Computed values

formula, space group, case, functional, calculated band gap [eV], lab value
Mg2NSbSr, P4/mmm, -, PBE0-1/3, 0.43, -
CSe2Ta2, R-3m, -, HSE03, 0.00, -
F6KRbZr, P312, -, optB88-vdW, 6.90, -
wurtzite ZnSe, P63mc, "+2% biaxial strain in the (11-20) plane, other dimensions held", HSE, 2.21, "unstrained ZnSe (wurtzite, P63mc): band gap 2.79 eV (300 K, direct, light polarized normal to c, photoconductivity)"